Computed values

Q: What does r2SCAN+U shifted to the HSE06 gap give for Mn2O7PV (Cm)?
A: The refractive index in the long-wavelength limit is 2.05, the high-frequency dielectric constant is 4.19, the refractive index at 589 nm is 2.21, the birefringence Δn at long wavelengths is 0.149, the birefringence at 589 nm is 0.236 and the photon energy at which the direct absorption coefficient reaches 1 μm⁻¹ is 2.60 eV.

Task: estimate the r2SCAN+rVV10 shifted to the HSE06 gap result for CaO3Sn2 (Pnma).
Answer: refractive index in the long-wavelength limit 2.33, high-frequency dielectric constant 5.44, refractive index at 589 nm 2.57, birefringence Δn at long wavelengths 0.076, birefringence at 589 nm 0.207 and photon energy at which the direct absorption coefficient reaches 1 μm⁻¹ 2.51 eV

Q: What does r2SCAN shifted to the HSE06 gap give for double perovskite AlCa2O6Ta?
A: The refractive index in the long-wavelength limit is 1.97, the high-frequency dielectric constant is 3.87, the refractive index at 589 nm is 2.00, the birefringence Δn at long wavelengths is 0.011, the birefringence at 589 nm is 0.011 and the constringence is 40.

Q: What does r2SCAN+U shifted to the HSE06 gap give for Al4FeO7 (Cmcm)?
A: The refractive index in the long-wavelength limit is 1.68, the high-frequency dielectric constant is 2.82, the refractive index at 589 nm is 1.70, the birefringence Δn at long wavelengths is 0.013, the birefringence at 589 nm is 0.015 and the constringence is 48.

Q: What does r2SCAN shifted to the HSE06 gap give for OSbYZn (P4/nmm)?
A: The refractive index in the long-wavelength limit is 3.26, the high-frequency dielectric constant is 10.6, the refractive index at 589 nm is 3.84, the birefringence Δn at long wavelengths is 0.106, the birefringence at 589 nm is 0.308 and the photon energy at which the direct absorption coefficient reaches 1 μm⁻¹ is 2.20 eV.

Q: What does r2SCAN+rVV10 shifted to the HSE06 gap give for Cu2WTe4 (P-42m)?
A: The refractive index in the long-wavelength limit is 3.23, the high-frequency dielectric constant is 10.4, the refractive index at 589 nm is 4.56, the birefringence Δn at long wavelengths is 0.141, the birefringence at 589 nm is 0.446 and the photon energy at which the direct absorption coefficient reaches 1 μm⁻¹ is 1.56 eV.

Task: estimate the r2SCAN+U shifted to the HSE06 gap result for F6GaRbV (P312).
Answer: refractive index in the long-wavelength limit 1.42, high-frequency dielectric constant 2.01, refractive index at 589 nm 1.43, birefringence Δn at long wavelengths 0.008, birefringence at 589 nm 0.008 and constringence 71

Q: What does r2SCAN shifted to the HSE06 gap give for CaCeN4Y2 (P2/m)?
A: The refractive index in the long-wavelength limit is 2.89, the high-frequency dielectric constant is 8.37, the refractive index at 589 nm is 3.48, the birefringence Δn at long wavelengths is 0.179, the birefringence at 589 nm is 0.724 and the photon energy at which the direct absorption coefficient reaches 1 μm⁻¹ is 1.32 eV.

Q: What does r2SCAN shifted to the HSE06 gap give for CrGa2O8Pu (Cmmm)?
A: The refractive index in the long-wavelength limit is 2.48, the high-frequency dielectric constant is 6.16, the refractive index at 589 nm is 2.73, the birefringence Δn at long wavelengths is 0.450, the birefringence at 589 nm is 0.577 and the photon energy at which the direct absorption coefficient reaches 1 μm⁻¹ is 2.24 eV.

Q: What does r2SCAN shifted to the HSE06 gap give for F10FrLu3 (P3m1)?
A: The refractive index in the long-wavelength limit is 1.49, the high-frequency dielectric constant is 2.23, the refractive index at 589 nm is 1.50, the birefringence Δn at long wavelengths is 0.000, the birefringence at 589 nm is 0.000 and the constringence is 100.

Q: What does r2SCAN+rVV10 shifted to the HSE06 gap give for NpPt3Rb2S6 (Fmmm)?
A: The refractive index in the long-wavelength limit is 2.60, the high-frequency dielectric constant is 6.74, the refractive index at 589 nm is 3.03, the birefringence Δn at long wavelengths is 0.301, the birefringence at 589 nm is 0.740 and the photon energy at which the direct absorption coefficient reaches 1 μm⁻¹ is 2.15 eV.

Task: estimate the r2SCAN+rVV10 shifted to the HSE06 gap result for ordered Sb2Se2.25S0.75 (P-1).
Answer: refractive index in the long-wavelength limit 3.70, high-frequency dielectric constant 13.7, refractive index at 589 nm 4.94, birefringence Δn at long wavelengths 0.581, birefringence at 589 nm 1.316 and photon energy at which the direct absorption coefficient reaches 1 μm⁻¹ 1.64 eV

Q: What does r2SCAN+U shifted to the HSE06 gap give for KNiO9P3 (R3)?
A: The refractive index in the long-wavelength limit is 1.54, the high-frequency dielectric constant is 2.36, the refractive index at 589 nm is 1.55, the birefringence Δn at long wavelengths is 0.021, the birefringence at 589 nm is 0.022 and the constringence is 74.

Q: What does r2SCAN+rVV10 shifted to the HSE06 gap give for BaCa2P2 (P-3m1)?
A: The refractive index in the long-wavelength limit is 2.48, the high-frequency dielectric constant is 6.16, the refractive index at 589 nm is 2.85, the birefringence Δn at long wavelengths is 0.037, the birefringence at 589 nm is 0.050 and the photon energy at which the direct absorption coefficient reaches 1 μm⁻¹ is 2.25 eV.

Task: estimate the r2SCAN+rVV10 shifted to the HSE06 gap result for Br9Nb2Rb3 (P6_3/mmc).
Answer: refractive index in the long-wavelength limit 2.26, high-frequency dielectric constant 5.10, refractive index at 589 nm 1.92, birefringence Δn at long wavelengths 0.602, birefringence at 589 nm 0.181 and photon energy at which the direct absorption coefficient reaches 1 μm⁻¹ 1.21 eV

Task: estimate the r2SCAN shifted to the HSE06 gap result for AlPt2SbZr2 (I-42d).
Answer: refractive index in the long-wavelength limit 3.92, high-frequency dielectric constant 15.4, refractive index at 589 nm 5.22, birefringence Δn at long wavelengths 0.019, birefringence at 589 nm 0.068 and photon energy at which the direct absorption coefficient reaches 1 μm⁻¹ 1.57 eV